With r²SCAN, we obtain for an O atom (bonded to 1 Ga and 2 Zn; 3.42 Å from the defect) at interstitial H (charge -1; as H on metal; nearest metals Zn at 1.7 Å, Ga at 1.7 Å, Zn at 2.7 Å, Ga at 3.2 Å and Ga at 3.2 Å) in amorphous InGaZnO₄ (remark: not checked against measurements; a learned potential made the glass; usually not the lowest form at this charge; without the cell's charged background, about 0.2 eV higher per unit of positive charge; with the core hole its sign may differ) an initial-state oxygen 1s core-electron binding energy minus its mean value in the film without defects of -0.26 eV and an initial-state contribution to the O 1s binding energy shift, referenced to the same atom with no defect present of -0.08 eV.

Calculations on the Si-terminated PtSi(011) slab with In substituted at one Si site 1.9 Å below the surface (b < a < c setting) with r²SCAN+rVV10 on rescaled rev-vdW-DF2 geometries (remark: the same calculation in rev-vdW-DF2 missed its lab check on pure metals) yield a substitution energy of In for Si (In referenced to gas-phase InH₃ minus 3/2 H₂, Si to solid Si) of -1.26 eV and a segregation energy relative to the equivalent site 5.1 Å below the surface (negative if this site is favored) of 0.25 eV.

With transition-state theory on ωB97M-V//PBE0-D3(BJ) with Lindemann falloff, we obtain for the gas-phase reaction HCOOH → CO2 + H2 (remark: this method missed its lab check on main-group rates) a log10(k_uni/s⁻¹) at 300 °C, 100 Pa N₂ buffer gas of -13.9.

Calculations on a C atom (bonded to H, 2 C and La; one of 12 alike) of intact adsorbed La(iPrCp)3 on α-cristobalite SiO2(101) with 4.9 single silanols per nm² (coverage 0.61 per nm²) with r²SCAN+rVV10 yield a C-H bond distance of 1.08 Å, a length of the shortest carbon–carbon bond of 1.41 Å, a longest C–C bond of 1.42 Å, a C-La bond distance of 2.87 Å and a height above the topmost non-hydrogen atom of the adsorbate-free surface of 2.5 Å.

Calculations on Mo(NH₂)F* dissociation to Mo(NH₂)* and F* on the Mo/N termination of β-Mo₂N(001) with r²SCAN+rVV10//rev-vdW-DF2 (remark: this method puts whole depositions too far uphill) yield an energy change of the surface reaction, each species adsorbed on its own of 0.72 eV.

With r²SCAN, we obtain for a Zn atom (bonded to 4 O; 3.68 Å from the defect) at an O vacancy (charge +2; the missing O was bonded to 1 In and 3 Zn; nearest metals Zn at 2.0 Å, Zn at 2.3 Å, In at 2.6 Å, Zn at 2.7 Å and Zn at 3.3 Å) in In-Zn-O in the amorphous phase (In:Zn at. ratio 1:3) (remark: not checked against measurements; a learned potential made the glass; without the cell's charged background, about 0.2 eV higher per unit of positive charge; with the core hole its sign may differ) an initial-state zinc 1s core-electron binding energy minus its mean value in the film without defects of -0.01 eV and an initial-state contribution to the Zn 1s binding energy shift, referenced to the same atom with no defect present of -0.10 eV.

With scalar-relativistic PBE0, we obtain for an isolated pair of neutral Ir and Bi atoms (lowest electronic state found, relative to the separate atoms) (remark: not checked against measurements; lacks spin-orbit coupling, which matters here) a V(r = 2 Å) of 0.520 eV, a V(r = 2.2 Å) of -1.916 eV and a V(r = 2.4 Å) of -2.478 eV.

Calculations on solid Hf(C13H14)(OMe)(Me) (C13H14 has SMILES CC(C)(c1ccc[cH-]1)c1ccc[cH-]1) (hypothetical molecular crystal isostructural with its zirconium counterpart, space group P21/c, 4 formula units per primitive cell) with rev-vdW-DF2 (remark: this method missed its lab check on differences between like compounds; melting and decomposition are ignored; this method overstates metal-organics' vapor pressures, on average over tenfold; this functional's sublimation energies depend on the pseudopotentials) yield a base-10 logarithm of the vapor pressure in Pa at 25 °C of -2.2, a base-10 logarithm of the vapor pressure in Pa at 75 °C of 0.5, a base-10 logarithm of the vapor pressure in Pa at 125 °C of 2.5, a base-10 logarithm of the vapor pressure in Pa at 175 °C of 4.1 and a T_sub at a vapor pressure of 1 Torr of 387 K.

Calculations on AlMe3 adsorbed on W(110), with half a layer of O in threefold hollows (2×1) (coverage 0.88 per nm², reacted: split into AlC2H6 (on O) and CH3 (on W), 1 Al-C bond opened) with vdW-DF2 (remark: not checked against measurements; counts from the monomer, though the vapour can be largely dimers; other products may be lower) yield a reactive adsorption energy from the gas (negative if exothermic) of -1.59 eV.

With r²SCAN+rVV10, we obtain for Y substituting for Mo in free-standing monolayer 2H-MoS₂ (remark: such values missed their lab check) a (−/2−) CTL above the VBM of 1.85 eV, a (−/2−) CTL below the CBM of -0.08 eV and a (-1/-2) charge transition level relative to the vacuum level of -4.31 eV.

Calculations on one Kr atom in a-ZrO₂ (at rest in the lowest-energy site of one cell, centered 2.26 Å from the nearest atom of the pristine glass, shortest contact Kr–O 2.53 Å) with r²SCAN+rVV10 (remark: a learned potential made the glass; bonds of the glass change) yield a Bader effective charge of krypton of 0.01 e, a maximum atomic displacement of the glass of 0.49 Å and a glass strain energy of 0.60 eV.

Calculations on an adatom of O on free-standing monolayer 2H-WTe2 with r²SCAN+rVV10 (remark: the same atoms are lower as another defect; not checked against measurements) yield an E_form (neutral, from O₂ gas) of 0.07 eV.